DFT results

Within DFT-PBE, SnPbSTe (R3m, no. 160) is found to have a lattice constant a of 4.377 Å and a length of lattice vector c of 22.07 Å. A (001)-oriented surface of WGe2 (I4/mmm, no. 139) (12.4 Å thick layer) was studied in rVV10, where its electron work function equals 4.65 eV. The (11-20) surface of ZnSiN2 (R3m) (9.2 Å film) was studied in HSE03, where its computed E_gap equals 2.13 eV. A (100)-oriented surface of Au (I4/mmm, no. 139) (15.2 Å thick layer) was studied in DFT (LDA), where its average nearest-neighbor distance equals 2.786 Å, its slab thickness between the outermost nuclei equals 13.54 Å and its min. internuclear distance equals 2.764 Å. The Au(Cu) defect (next to 8 Cu and 4 Ni) in Cu2NiCo (P4mm, no. 99) (1-in-18 doping, with -3.6% equibiaxial strain parallel to (001)) was studied in DFT (LDA), where its density of states within about 0.4 eV of the Fermi energy equals 0.832 states/eV per atom, its spin polarization near the Fermi level equals -44.67 %, its net μ_spin per cell equals 17.25 Bohr magnetons and its largest local spin magnetic moment μ_spin equals 1.494 Bohr magnetons. Within PET-OMat-S (machine-learned potential), PdPt3GeSi3 (Pm, no. 6) is found to have an E_form of -0.59 eV per atom. Bi4AsTe4Br (C2/m) was studied in PBE+D3(BJ), where its V/N equals 31.9 Å^3/atom. A (0001)-oriented surface of AuMg3 (P6_3/mmc, no. 194) (4.2 Å thick layer) was studied in DFT-PBE (remark: doubtful: it includes the strain energy of another functional's geometry), where its surface energy per unit area equals 0.82 J/m². A (110)-oriented surface of zinc-blende InN (5.4 Å thick layer) was studied in AM05, where its surface energy per unit area equals 1.40 J/m². Within DFT-PBEsol, HfMg2GeO6 (Cm, no. 8) (remark: doubtful) is found to have a harmonic mean of the directional hole effective masses of 4.553 m_0. Within DFT-PBEsol, a (100)-oriented surface of CoThSi3 (I4mm, no. 107) (12.4 Å thick layer) is found to have a density of states within about 0.2 eV of the Fermi energy of 0.412 states/eV per atom. The (10-11) surface of BaMg2Sb2 (P-3m1) (7.4 Å film) was studied in DFT (LDA), where its ionization energy equals 4.43 eV.